When zirconium substituted on the hafnium site at the 180° domain wall on (010) in ferroelectric Pca2_1 HfO$_{2}$ (DW type: tetragonal pattern conserved with no polar-layer offset, charge: 0, defect position in nonpolar parent cell: (0, 0, 0), DW area per defect: 53 Å²) is calculated with r2SCAN+rVV10, the minimum Zr bond length at the lowest-energy domain-wall site is 2.03 angstrom, the net atomic charge of Zr from Bader analysis, most stable site at the DW is 2.70 e, the smallest Zr bond length, lower-energy domain is 2.03 angstrom and the net atomic charge of Zr from Bader analysis, preferred domain is 2.69 e. When zirconium substituted on the hafnium site at the 180° domain wall on (110) in ferroelectric Pca2_1 Hf$_{0.5}$Zr$_{0.5}$O$_{2}$ (with the tetragonal pattern reversed and the polar layers in register, cations ordered in planes that alternate along c, charge 0, defect at (0, 0, 0) of the non-polar parent's cell, one defect per 74 Å² of wall) is calculated with r2SCAN+rVV10, the minimum Zr bond length at the lowest-energy domain-wall site is 2.05 angstrom, the net atomic charge of Zr from Bader analysis, most stable site at the DW is 2.69 e, the smallest Zr bond length, lower-energy domain is 2.04 angstrom and the net atomic charge of Zr from Bader analysis, preferred domain is 2.69 e. When tetragonal BaTiO$_{3}$ with Zr replacing Ti at the 180° domain wall on (100) (epitaxially strained to SrTiO$_{3}$ (a and b fixed), charge state q = 0, defect at fractional coordinates (0.5, 0.5, 0.5) of the non-polar parent cell, one defect per 65 Å² of wall) is calculated with r2SCAN+rVV10, the minimum Zr bond length at the lowest-energy domain-wall site is 2.03 angstrom, the net atomic charge of Zr from Bader analysis, most stable site at the DW is 2.61 e, the smallest Zr bond length, lower-energy domain is 2.03 angstrom and the net atomic charge of Zr from Bader analysis, preferred domain is 2.61 e.